tetragonal AgAlTiTe4 (space group I-4) was studied in MACE-MPA-0 (machine-learned potential), where its mean atomic volume equals 34.0 Å3/atom. Ca3ZnO (space group Pm-3m) (-2% biaxial strain in the (110) plane) was studied in HISS, where its mean atomic volume equals 22.0 Å3/atom.